RaAl2Ge2 in P-3m1, (20-21) surface | r2SCAN meta-GGA | surface energy: 0.7 J/m2